Computed values

We ran hybrid DFT (HSE06) on BaZn2O3 (space group Immm) and found that its electronic contribution to the dielectric constant is 4.08, its real part of the refractive index is 2.02, its birefringence Δn is 0.004, its reflectivity below the band gap is 0.114 and its electronic contribution to the polarizability is 9.63 Å³ per formula unit. When cubic titanium manganese ruthenium antimonide (TiMnRuSb) (space group F-43m, no. 216) is calculated with hybrid DFT (HSE06), the electronic contribution to the dielectric constant is 19.3, the real part of the refractive index is 4.40, the birefringence Δn is 0.000, the reflectivity below the band gap is 0.396 and the electronic contribution to the polarizability is 11.9 Å³ per formula unit. When monoclinic trisodium niobate (space group C2/m, no. 12) is calculated with hybrid DFT (HSE06), the electronic contribution to the dielectric constant is 3.08, the real part of the refractive index is 1.76, the birefringence Δn is 0.098, the reflectivity below the band gap is 0.075 and the electronic contribution to the polarizability is 9.47 Å³ per formula unit. When triclinic bismuth nickel chromium oxide (BiNiCrO5) (space group P-1, no. 2) is calculated with r2SCAN+U and HSE06, the electronic contribution to the dielectric constant is 5.12, the ionic dielectric constant ε_ion is 13.1, the real part of the refractive index is 2.26, the birefringence Δn is 0.192, the reflectivity below the band gap is 0.150 and the electronic contribution to the polarizability is 14.4 Å³ per formula unit. When ErSeI (space group Pmmn) is calculated with hybrid DFT (HSE06), the electronic contribution to the dielectric constant is 4.87, the real part of the refractive index is 2.21, the birefringence Δn is 0.229, the reflectivity below the band gap is 0.142 and the electronic contribution to the polarizability is 13.8 Å³ per formula unit. We ran hybrid DFT (HSE06) on tetragonal zirconium tin oxide (ZrSnO4) (space group I-4m2, no. 119) and found that its electronic contribution to the dielectric constant is 3.72, its real part of the refractive index is 1.93, its birefringence Δn is 0.011, its reflectivity below the band gap is 0.101 and its electronic contribution to the polarizability is 9.59 Å³ per formula unit. When LiSm2IrO6 (space group P21/c) is calculated with r2SCAN and HSE06, the electronic contribution to the dielectric constant is 5.19, the ionic dielectric constant ε_ion is 13.5, the real part of the refractive index is 2.28, the birefringence Δn is 0.153, the reflectivity below the band gap is 0.152 and the electronic contribution to the polarizability is 16.3 Å³ per formula unit. When monoclinic barium vanadium fluoride (BaVF5) (space group C2/c, no. 15) is calculated with hybrid DFT (HSE06), the electronic contribution to the dielectric constant is 2.11, the real part of the refractive index is 1.45, the birefringence Δn is 0.036, the reflectivity below the band gap is 0.034 and the electronic contribution to the polarizability is 8.16 Å³ per formula unit. We ran r2SCAN and r2SCAN+rVV10 on orthorhombic strontium yttrium copper telluride (SrYCuTe3) (space group Cmcm, no. 63) and found that its electronic contribution to the dielectric constant is 8.23, its ionic dielectric constant ε_ion is 8.04, its real part of the refractive index is 2.87, its birefringence Δn is 0.174, its reflectivity below the band gap is 0.233 and its electronic contribution to the polarizability is 29.7 Å³ per formula unit. When thiospinel CoRh2S4 (space group Fd-3m) is calculated with hybrid DFT (HSE06), the electronic contribution to the dielectric constant is 12.2, the real part of the refractive index is 3.49, the birefringence Δn is 0.000, the reflectivity below the band gap is 0.308 and the electronic contribution to the polarizability is 22.3 Å³ per formula unit. When Ca5TiN4F2 (space group Amm2) is calculated with hybrid DFT (HSE06), the electronic contribution to the dielectric constant is 4.25, the real part of the refractive index is 2.06, the birefringence Δn is 0.083, the reflectivity below the band gap is 0.120 and the electronic contribution to the polarizability is 23.2 Å³ per formula unit. We ran hybrid DFT (HSE06) on orthorhombic BaSrMgAsP (space group Cmc2_1, no. 36) and found that its electronic contribution to the dielectric constant is 7.33, its real part of the refractive index is 2.71, its birefringence Δn is 0.035, its reflectivity below the band gap is 0.212 and its electronic contribution to the polarizability is 23.7 Å³ per formula unit. When orthorhombic magnesium metavanadate (space group Amm2, no. 38) is calculated with DFT (r2SCAN), the electronic contribution to the dielectric constant is 3.38, the ionic dielectric constant ε_ion is 8.65, the real part of the refractive index is 1.84, the birefringence Δn is 0.472, the reflectivity below the band gap is 0.087 and the electronic contribution to the polarizability is 14.1 Å³ per formula unit. When orthorhombic Re2O5(SO4)2 (space group Pba2, no. 32) is calculated with hybrid DFT (HSE06), the electronic contribution to the dielectric constant is 3.01, the real part of the refractive index is 1.74, the birefringence Δn is 0.157, the reflectivity below the band gap is 0.072 and the electronic contribution to the polarizability is 22.6 Å³ per formula unit. We ran DFT (r2SCAN) on monoclinic lithium holmium tetraphosphate (space group C2/c, no. 15) and found that its electronic contribution to the dielectric constant is 2.61, its ionic dielectric constant ε_ion is 3.65, its real part of the refractive index is 1.62, its birefringence Δn is 0.021, its reflectivity below the band gap is 0.055 and its electronic contribution to the polarizability is 18.3 Å³ per formula unit. We ran hybrid DFT (HSE06) on tetragonal calcium zinc nickel fluoride (CaZnNiF6) (space group P4_2nm, no. 102) and found that its electronic contribution to the dielectric constant is 2.21, its real part of the refractive index is 1.49, its birefringence Δn is 0.030, its reflectivity below the band gap is 0.038 and its electronic contribution to the polarizability is 7.86 Å³ per formula unit.